Simulation summary

compound & space group & system & theory & remark & result & observed \\
\hline
MgGa2GeN4 & Pmm2 & on the lattice of MgGa2SnN4 & PET-OMAD-S (machine-learned potential) & - & shear modulus (VRH average) 81.35 GPa; VRH Young's modulus 195.5 GPa; Poisson's ratio (Voigt–Reuss–Hill average) 0.202; isotropic aggregate V_P 6.741 km s⁻¹; shear sound speed (polycrystalline) 4.120 km s⁻¹; Debye temperature from elastic wave velocities 581.1 K & - \\
FeCo7 & Pmmm & - & MEAM (force field) & - & shear modulus (VRH average) 82.49 GPa; VRH Young's modulus 217.3 GPa; ΔE (vs. Fm-3m phase) 1.77 meV atom⁻¹; Poisson's ratio (Voigt–Reuss–Hill average) 0.317; isotropic aggregate V_P 5.951 km s⁻¹; shear sound speed (polycrystalline) 3.080 km s⁻¹ & - \\
potassium acid fluoride & #166 & - & SevenNet-0 (machine-learned potential) & - & shear modulus (VRH average) 3.84 GPa; VRH Young's modulus 10.77 GPa; second-order elastic constant C11 22.32 GPa; second-order elastic constant C12 11.41 GPa; second-order elastic constant C13 17.04 GPa; second-order elastic constant C33 41.00 GPa & - \\
CaBiAsO6 & #149 & - & SevenNet-0 (machine-learned potential) & - & shear modulus (VRH average) 42.04 GPa; VRH Young's modulus 109.7 GPa; second-order elastic constant C11 202.0 GPa; second-order elastic constant C12 104.1 GPa; second-order elastic constant C13 49.53 GPa; second-order elastic constant C33 104.6 GPa & - \\
Ca3MgZn2N2Bi2 & #6 & - & PET-OMat-S (machine-learned potential) & doubtful: it relaxed to a cell whose proportions differ from the given one's by over 8% & shear modulus (VRH average) 18.37 GPa; VRH Young's modulus 47.89 GPa; Poisson's ratio (Voigt–Reuss–Hill average) 0.304; isotropic aggregate V_P 3.456 km s⁻¹; shear sound speed (polycrystalline) 1.835 km s⁻¹; Debye temperature from elastic wave velocities 218.0 K & - \\
Cr3Fe3Ge2 & #155 & - & PET-OMat-S (machine-learned potential) & - & shear modulus (VRH average) 80.65 GPa; VRH Young's modulus 208.6 GPa; second-order elastic constant C11 269.8 GPa; second-order elastic constant C12 112.7 GPa; second-order elastic constant C13 123.0 GPa; second-order elastic constant C33 256.2 GPa & - \\
FeCo5Pd & #160 & - & PET-OMat-S (machine-learned potential) & - & shear modulus (VRH average) 61.60 GPa; VRH Young's modulus 164.8 GPa; second-order elastic constant C11 295.0 GPa; second-order elastic constant C12 118.9 GPa; second-order elastic constant C13 96.31 GPa; second-order elastic constant C33 309.1 GPa & - \\
CrCo5 & #65 & - & MACE-MPA-0 (machine-learned potential) & - & shear modulus (VRH average) 114.7 GPa; VRH Young's modulus 289.2 GPa; Poisson's ratio (Voigt–Reuss–Hill average) 0.261; isotropic aggregate V_P 6.332 km s⁻¹; shear sound speed (polycrystalline) 3.600 km s⁻¹; Debye temperature from elastic wave velocities 538.3 K & - \\
Sr3GeO5 & #215 & - & PBEsol & - & shear modulus (VRH average) 33.57 GPa; VRH Young's modulus 89.51 GPa; second-order elastic constant C11 116.5 GPa; second-order elastic constant C12 76.01 GPa; second-order elastic constant C44 47.09 GPa & - \\
In2Al4As5Bi & #156 & - & SOGGA & - & shear modulus (VRH average) 27.92 GPa; VRH Young's modulus 72.66 GPa; second-order elastic constant C11 100.3 GPa; second-order elastic constant C12 46.03 GPa; second-order elastic constant C13 33.88 GPa; second-order elastic constant C33 120.2 GPa & - \\
V4GaGeC2 & #187 & - & MACE-MPA-0 (machine-learned potential) & - & shear modulus (VRH average) 94.38 GPa; VRH Young's modulus 240.3 GPa; second-order elastic constant C11 322.6 GPa; second-order elastic constant C12 115.6 GPa; second-order elastic constant C13 127.2 GPa; second-order elastic constant C33 224.7 GPa & - \\
TiCo4Ga3 & #47 & - & MACE-MPA-0 (machine-learned potential) & - & shear modulus (VRH average) 72.41 GPa; VRH Young's modulus 191.1 GPa; Poisson's ratio (Voigt–Reuss–Hill average) 0.320; isotropic aggregate V_P 5.715 km s⁻¹; shear sound speed (polycrystalline) 2.941 km s⁻¹; Debye temperature from elastic wave velocities 425.7 K & - \\
CrFe5In2 & #139 & - & PET-OMat-S (machine-learned potential) & - & shear modulus (VRH average) 36.86 GPa; VRH Young's modulus 98.26 GPa; second-order elastic constant C11 184.4 GPa; second-order elastic constant C12 21.34 GPa; second-order elastic constant C13 80.63 GPa; second-order elastic constant C33 151.3 GPa & - \\
orthorhombic calcium titanium trioxide & #62 & - & r2SCAN & - & shear modulus (VRH average) 112.9 GPa; VRH Young's modulus 282.9 GPa; Poisson's ratio (Voigt–Reuss–Hill average) 0.253; isotropic aggregate V_P 9.180 km s⁻¹; shear sound speed (polycrystalline) 5.278 km s⁻¹ & shear modulus = 104 GPa (perovskite, isotropic aggregate value), Poisson's ratio = 0.25 (perovskite), longitudinal speed of sound = 8.84 km/s (perovskite, isotropic aggregate), transverse speed of sound = 5.07 km/s (perovskite, isotropic aggregate value) \\
Cs4HgP2 & #166 & - & PBEsol & - & shear modulus (VRH average) 6.42 GPa; VRH Young's modulus 16.77 GPa; second-order elastic constant C11 24.21 GPa; second-order elastic constant C12 10.10 GPa; second-order elastic constant C13 7.00 GPa & - \\
Zr4SnC2Se & #187 & - & MACE-MPA-0 (machine-learned potential) & - & shear modulus (VRH average) 88.57 GPa; VRH Young's modulus 221.2 GPa; second-order elastic constant C11 255.8 GPa; second-order elastic constant C12 84.15 GPa; second-order elastic constant C13 93.68 GPa; second-order elastic constant C33 266.7 GPa & - \\
Ag2HgSiSTe3 & #8 & - & SevenNet-0 (machine-learned potential) & - & shear modulus (VRH average) 5.21 GPa; VRH Young's modulus 14.39 GPa; Poisson's ratio (Voigt–Reuss–Hill average) 0.380; isotropic aggregate V_P 2.141 km s⁻¹; shear sound speed (polycrystalline) 0.941 km s⁻¹; Debye temperature from elastic wave velocities 101.4 K & - \\
V3Mn4Ga & Pmmm & - & PBEsol & - & shear modulus (VRH average) 114.9 GPa; VRH Young's modulus 295.4 GPa; Poisson's ratio (Voigt–Reuss–Hill average) 0.285; isotropic aggregate V_P 6.956 km s⁻¹; shear sound speed (polycrystalline) 3.812 km s⁻¹; Debye temperature from elastic wave velocities 558.8 K & - \\
NiAl2 & Fm-3m & - & PET-OMat-S (machine-learned potential) & - & shear modulus (VRH average) 37.20 GPa; VRH Young's modulus 99.94 GPa; second-order elastic constant C11 154.3 GPa; second-order elastic constant C12 82.34 GPa; second-order elastic constant C44 38.02 GPa; Poisson's ratio (Voigt–Reuss–Hill average) 0.343 & - \\
TaGeSb & #129 & - & PET-OMat-S (machine-learned potential) & - & shear modulus (VRH average) 71.87 GPa; VRH Young's modulus 181.3 GPa; second-order elastic constant C11 178.5 GPa; second-order elastic constant C12 108.6 GPa; second-order elastic constant C13 73.51 GPa; second-order elastic constant C33 279.1 GPa & - \\
BeCd5S4Te2 & #156 & - & MACE-MPA-0 (machine-learned potential) & - & shear modulus (VRH average) 14.96 GPa; VRH Young's modulus 40.50 GPa; second-order elastic constant C11 62.82 GPa; second-order elastic constant C12 34.86 GPa; second-order elastic constant C13 33.24 GPa; second-order elastic constant C33 90.27 GPa & - \\
HfAuMn & #107 & on the lattice of HfPdMn & PET-OMat-S (machine-learned potential) & - & shear modulus (VRH average) 34.03 GPa; VRH Young's modulus 88.70 GPa; Poisson's ratio (Voigt–Reuss–Hill average) 0.303 & - \\
MoCu3RuNi3 & #39 & - & SevenNet-0 (machine-learned potential) & - & shear modulus (VRH average) 49.77 GPa; VRH Young's modulus 137.8 GPa; ω_max(Γ) of the simulation cell 278.6 1/cm; total-energy difference E − E(ordered Pmm2) -0.049 meV atom⁻¹; Poisson's ratio (Voigt–Reuss–Hill average) 0.384; isotropic aggregate V_P 5.281 km s⁻¹ & - \\
Fe4CoAl2 & #166 & - & MACE-MPA-0 (machine-learned potential) & - & shear modulus (VRH average) 85.17 GPa; VRH Young's modulus 215.1 GPa; second-order elastic constant C11 294.0 GPa; second-order elastic constant C12 105.3 GPa; second-order elastic constant C13 66.04 GPa; second-order elastic constant C33 299.1 GPa & - \\